Pb(OH)Cl in C2/m
functional: an optimally tuned hybrid (PBE-based, with a spin-orbit correction)
calculated excess of the least direct gap over the band gap, by the optimally tuned hybrid: 0.01 eV

CaSbO2Cl in P2_1/m
functional: r²SCAN+rVV10
bulk modulus: 53 GPa